Simulation summary

Task: estimate the r²SCAN on r²SCAN+rVV10 geometries result for the reaction Si-O + H2O → Si-OH + H-O of one molecule with one Si-O bond in SiO$_2$ glass of ordinary density modelled by the bond-switching method (one representative site, d(Si–O) = 1.6 Å, ∠Si–O–Si = 156°, attacked Si bound to 4 O, leaving O to 2 Si) (remark: the same calculation in r2SCAN+rVV10 missed its lab check on reaction energies; the glass is a bond-switching model).
Answer: energy of reaction from the separated gas molecule and glass, negative when energetically favored 0.56 eV

Q: What does rev-vdW-DF2 give for NH* dissociation into H* and N* on Rh(111) with 7.9 preadsorbed NH per nm² (1.01 nm² surface supercell) (remark: not checked against measurements)?
A: The reaction energy at infinite separation of the adsorbed species is 0.28 eV.

Q: What does RPBE//rev-vdW-DF2 give for CH$_3$OH(a) → CH$_3$O(a) + H(a) on the Ir(111) surface with a preadsorbed fluorine density of 13.6 atoms/nm² (1.03 nm² surface supercell) (remark: not checked against measurements)?
A: The reaction energy at infinite separation of the adsorbed species is 1.25 eV.

Task: estimate the optB88-vdW//r²SCAN+rVV10 result for the reaction Ru(dmbd)(CO)3 → Ru(dmbd)(CO)3* (between the inhibitors; Ru(dmbd)(CO)3 = tricarbonyl(2,3-dimethylbutadiene)ruthenium) at a full inhibitor layer of aniline (bound by aniline → C6H6N* + ½ H2; 1.9 per nm²) on bare Ru(0001) slab (1.57 nm² surface unit cell) (remark: not checked against measurements; other bonds change too).
Answer: E(adsorbed products) − E(separated reactants) -3.10 eV

Q: What does rev-vdW-DF2 give for the reaction SiHCl* → SiCl* + H* on Cu(111) (remark: not checked against measurements)?
A: The reaction energy at infinite separation of the adsorbed species is -0.13 eV.

Q: What does rev-vdW-DF2 give for the elementary step MoO(CH$_2$CHCH$_2$)* + * → MoO* + CH$_2$CHCH$_2$* on Mo(110) (remark: this method puts whole depositions too far uphill)?
A: The reaction energy at infinite separation of the adsorbed species is 0.42 eV.

Q: What does RPBE//rev-vdW-DF2 give for dissociation of adsorbed cyclo[CCCH$_2$CH$_2$CHCHCHCH$_2$] into cyclo[CCCH$_2$CHCHCHCHCH$_2$]* and H* on Al/Ir-terminated IrAl(110) (remark: not checked against measurements)?
A: The reaction energy at infinite separation of the adsorbed species is -0.44 eV.

Q: What does HSE06-D3(BJ)//r²SCAN+rVV10 give for the reaction O-H* + MgCp2 → O-Mg(C5H5)* + CpH (first ligand exchange) on Si(100)-(2×1), with one OH and one H on each dimer, and every OH on the same side of the row (1.18 nm² cell) (remark: not checked against measurements)?
A: The ΔE$_{rxn}$ (separated reactants → separated products) is -0.85 eV, the relative energy of the adsorbed product state before desorption (separated reactants = 0) is -0.97 eV and the energy of desorption of the volatile reaction product is 0.12 eV.

Task: estimate the r²SCAN+rVV10//rev-vdW-DF2 result for CH$_3$CHCHC(a) → CH$_2$CHCHC(a) + H(a) on the W(110) facet (remark: not checked against measurements).
Answer: reaction energy at infinite separation of the adsorbed species -0.86 eV

Task: estimate the optB88-vdW//rev-vdW-DF2 result for the reaction AlH2(Cp)* → AlH(Cp)* + H* on Al-terminated Al3Ta(110) (remark: this method puts whole depositions too far uphill).
Answer: reaction energy at infinite separation of the adsorbed species 0.78 eV

Q: What does r²SCAN+rVV10//rev-vdW-DF2 give for the reaction Pt(MeCp)(CH3)3* + O* → Pt(MeCp)(CH2)(CH3)2* + OH* on Pt(111) (remark: this method puts whole depositions too far uphill)?
A: The reaction energy at infinite separation of the adsorbed species is -1.68 eV.

Task: estimate the rev-vdW-DF2 result for the reaction Ni(CH2CHCH2)(Cp)* + H* → Ni(CH2CHCH2)* + CpH* on Ni/Si-terminated NiSi(010) (axes b < a < c) (remark: this method puts whole depositions too far uphill).
Answer: reaction energy at infinite separation of the adsorbed species -2.34 eV

Task: estimate the r²SCAN+rVV10//rev-vdW-DF2 result for the reaction SiBr2N(CH3)2* → N(CH3)2* + SiBr2* on Si-terminated hexagonal MoSi2(10-11) (remark: not checked against measurements).
Answer: reaction energy at infinite separation of the adsorbed species -0.29 eV

Q: What does r²SCAN+rVV10 give for the etch step CHF3(g) → CHF2 (on 1 O and 2 Sr) + F (on 4 Sr and 1 Ti) (CHF3 breaking its C-F bond) on bare SrO-terminated tetragonal SrTiO$_3$(001) (surface unit cell of 1.21 nm²) (remark: not checked against measurements)?
A: The energy change from the separated reactants to the product is -3.21 eV.

Task: estimate the RPBE//rev-vdW-DF2 result for the reaction Mo(N(CH3)2)3N* → Mo(N(CH3)2)2N* + N(CH3)2* on Mo/N-terminated β-Mo2N(001) (remark: this method puts whole depositions too far uphill).
Answer: reaction energy at infinite separation of the adsorbed species 0.03 eV

Q: What does RPBE//rev-vdW-DF2 give for CH$_3$CH(CH)NC(CH$_3$)NCH(CH$_3$)CH$_3$(a) → CH$_3$CH(CH)NC(CH$_3$)NCH(CH$_2$)CH$_3$(a) + H(a) on the Co(0001) facet (remark: not checked against measurements)?
A: The reaction energy at infinite separation of the adsorbed species is 0.39 eV.